DFT results

When HCl-induced splitting of SiH2(GeH3)-GeH3 (SiGe model cluster) at its Si–Ge bond under aqueous conditions (3 extra explicit H2O, [preassociated etchant] = 1 M, direct route, no adduct) is calculated with LC-ωPBE-D3(BJ)/SMD//B3LYP-D4 (remark: this method missed its lab check; no saddle was found, so a constrained structure stands in for it), the G_rel of the first TS (Si-Cl forming, Si-Ge breaking) at 25 °C, referenced to the free reactants is 123.1 kJ mol⁻¹.
We ran ωB97M-V/C-PCM//B3LYP-D4 on Si-O bond breaking by HF(aq) plus H3O⁺(aq) in SiO2 modeled as a SiF3-OSiF3 cluster (associative mechanism, 3 additional explicit waters, preformed etchant complex at 1 mol/L) (remark: this method missed its lab check; in ωB97M-V/SMD it lies below a neighboring minimum, so is no barrier from that side) and found that its relative Gibbs energy of TS1 (Si-F bond forming and H transfer, 25 °C, separated reactants taken as zero) is 42.7 kJ mol⁻¹ and its fourth transition-state free energy with respect to infinitely separated reactants (silicon–oxygen bond cleavage, 25 °C) is 45.9 kJ mol⁻¹.
We ran ωB97M-V/C-PCM//B3LYP-D4 on the aqueous cleavage of the Si-O bond of SiF2-O in the ring SiF2O(SiH2O)2 (a cluster model of strained SiO2) by acid hydrolysis with H3O⁺ (3 further explicit waters, etchant at 1 mol/L, associative path) (remark: this method missed its lab check; in ωB97M-V/SMD it lies below a neighboring minimum, so is no barrier from that side; probably too high, as the hydronium must stay beside the bond) and found that its ΔG_TS1 relative to the sum of the isolated reactants (Si–O bond making, T = 25 °C) is 79.6 kJ mol⁻¹ and its G(TS3, Si-O breaking + H transfer) − G(separated reactants) at 25 °C is 75.0 kJ mol⁻¹.
When the aqueous cleavage of the Ti-O bond of Ti(OH)3-OSi(OH)3 (a cluster model of a silicate of Ti) by HF with H3O⁺ (3 further explicit waters, etchant at 1 mol/L, its parts already together, a path on which the metal first binds the new group) is calculated with ωB97M-V/C-PCM//B3LYP-D4 (remark: this method missed its lab check; in ωB97M-V/SMD it lies below a neighboring minimum, so is no barrier from that side; includes the metal's uptake of water; the metal may hold too few waters; forms with a further bridge, which can be much lower, were left out), the relative Gibbs energy of TS1 (Ti-F bond forming and H transfer, 25 °C, separated reactants taken as zero) is -24.9 kJ mol⁻¹.